Calculated properties

Ge2Hf2Ru3SiZr (space group Amm2); LDA (remark: doubtful: it includes the strain energy of another functional's geometry); ΔH_f: -0.89 eV atom⁻¹
Ge3Y2Zn6 (space group P-62m); GGA-PBEsol; ΔH_f: -0.42 eV atom⁻¹
AsCu2SSe2 (space group Cmc21); GGA-PBEsol; ΔH_f: -0.12 eV atom⁻¹
Ag2AlTe3 (space group Cc); GGA-PBEsol; ΔH_f: -0.16 eV atom⁻¹